First-principles data

YMn2Al5 [I4/mmm, No. 139], neutral Y on the Al site (YAl) (12-fold site), 32-atom supercell; r2SCAN; average outward movement of the atoms coordinating the defect site: 0.072 Å; maximum atomic displacement in the host lattice: 0.100 Å
ZrNi8Zn3 [P3m1, No. 156], neutral Ni vacancy (VNi) (site 1 of 4), 36-atom supercell; r2SCAN; average outward movement of the atoms coordinating the defect site: -0.049 Å; maximum atomic displacement in the host lattice: 0.105 Å
Mg3Zn4S2Se5 [R3m, No. 160], neutral Mg vacancy (VMg) (next to 3 S and 1 Se), 42-atom supercell; r2SCAN; average outward movement of the atoms coordinating the defect site: 0.042 Å; maximum atomic displacement in the host lattice: 0.218 Å
V3Ru [Fm-3m], neutral V vacancy (next to 4 Ru and 4 V), 32-atom cell; r2SCAN; average outward movement of the atoms coordinating the defect site: -0.051 Å; maximum atomic displacement in the host lattice: 0.141 Å
EuPtSi [P213], neutral Pt vacancy, 24-atom cell; PBEsol; average outward movement of the atoms coordinating the defect site: -0.689 Å; maximum atomic displacement in the host lattice: 0.701 Å
HfPd2P2 [P-3m1], neutral Hf-on-P antisite, 30-atom cell; r2SCAN; average outward movement of the atoms coordinating the defect site: 0.164 Å; maximum atomic displacement in the host lattice: 0.487 Å
RhAu2Bi4 [C2/m], neutral Au vacancy (next to 6 Bi and 2 Rh), 28-atom cell; r2SCAN; average outward movement of the atoms coordinating the defect site: -0.196 Å; maximum atomic displacement in the host lattice: 0.766 Å
Zr2Ti3NbN6 [Pmm2, No. 25], neutral N vacancy (VN) (site 6 of 6), 48-atom supercell; r2SCAN; average outward movement of the atoms coordinating the defect site: 0.024 Å; maximum atomic displacement in the host lattice: 0.073 Å